Calculated properties

| Crystal | Space group | Case | Method | Remark | Formation energy per atom [eV/atom] |
|---|---|---|---|---|---|
| Ti$_3$FeS$_6$ | R$\bar{3}$ | - | mBEEF | doubtful: it includes the strain energy of another functional's geometry | -1.23 |
| Au$_2$CO$_3$ | P2$_1$/m | - | r2SCAN meta-GGA | - | -0.55 |
| Mn3FeZn2Al2 | Fmmm | - | MACE-MPA-0 (machine-learned potential) | - | -0.14 |
| TlYbF3 | Pm-3m | - | r2SCAN meta-GGA | doubtful: two programs disagree under PBEsol | -3.55 |
| Ga$_2$AlNAs$_2$ | P3m1 | - | SevenNet-0 (machine-learned potential) | - | -0.21 |
| CaPdGaGe | R3m | - | RPA@r²SCAN | - | -0.55 |
| Ti$_5$Al$_{11}$ | P4mm | - | DFT (PBEsol) | - | -0.42 |
| C4H6O2Te2 | P-1 | - | r²SCAN+D3(BJ) | - | -0.32 |
| CsNa$_2$As | R3m | - | DFT (PBEsol) | - | -0.34 |
| GeTiO$_3$ | Pm$\bar{3}$m | - | MACE-MPA-0 (machine-learned potential) | - | -2.08 |
| LaIr2Al2 | I4/mmm | - | rev-vdW-DF2 | - | -0.77 |
| In$_2$Ga$_2$NAs$_3$ | P3m1 | - | SevenNet-l3i5 (machine-learned potential) | - | 0.00 |
| ordered Ba$_{0.5}$Sr$_{0.5}$AuSBr | P4mm | - | DFT (PBEsol) | - | -1.19 |
| KLaNb2O6 | I-42m | - | r2SCAN meta-GGA | - | -3.03 |
| TiPtNiHg | I$\bar{4}$m2 | - | DFT (PBEsol) | - | -0.40 |
| Mg4Sn3 | Immm | - | PET-OMat-S (machine-learned potential) | - | -0.11 |
| CoPt$_2$Ni$_3$Si$_6$ | P4mm | - | TPSS | doubtful: it includes the strain energy of another functional's geometry | -0.49 |
| ordered SrLaSb$_{0.75}$As$_{0.25}$ | Amm2 | - | r2SCAN meta-GGA | - | -1.08 |
| InGa$_2$Al$_3$P$_6$ | R3 | - | DFT-LDA | - | -0.46 |
| ordered PtS$_{0.6}$Se$_{1.2}$Te$_{0.2}$ | P3m1 | - | HSE06 hybrid DFT | doubtful: it includes the strain energy of another functional's geometry | -0.41 |
| LaZn2SbAs | P4/nmm | - | HSE06 hybrid DFT | - | -0.55 |
| Hf$_3$Nb$_2$Pt | Cmmm | - | SevenNet-l3i5 (machine-learned potential) | - | -0.34 |
| SbAl7P2As6 | Pm | - | HSE06 hybrid DFT | - | -0.48 |
| MgCdHg$_4$S$_2$Se$_4$ | P1 | - | DFT (PBEsol) | - | -0.44 |
| ordered In$_{0.5}$Ga$_{0.5}$Te$_{0.5}$S$_{0.5}$ | Cm | Cm-type order, 50% pairs of dissimilar atoms | PET-OMat-S (machine-learned potential) | doubtful: it includes the strain energy of another functional's geometry | -0.37 |
| CsTlLi2Br4 | I-42m | - | SOGGA | - | -1.40 |
| RbGeCl$_3$ | R$\bar{3}$ | - | r²SCAN+D3(BJ) | doubtful: it includes the strain energy of another functional's geometry | -1.48 |
| PbSn2CdTe4 | Pmm2 | - | PET-OMAD-S (machine-learned potential) | - | -0.30 |
| ordered GeTe$_{0.75}$Se$_{0.25}$ | Pm$\bar{3}$m | - | DFT (PBEsol) | - | -0.11 |
| Ge$_2$TiTe$_4$ | C2/m | - | r2SCAN meta-GGA | - | -0.28 |
| LaAgO3 | Pm-3m | - | vdW-DF-cx | - | -1.73 |
| InGa$_4$Al$_2$P$_7$ | R3m | - | DFT (PBEsol) | - | -0.41 |